Calculated properties

BeGeAs2 in R3m, (11-20) surface, 7.6 Å film / LDA / ionization potential (IP) 5.13 eV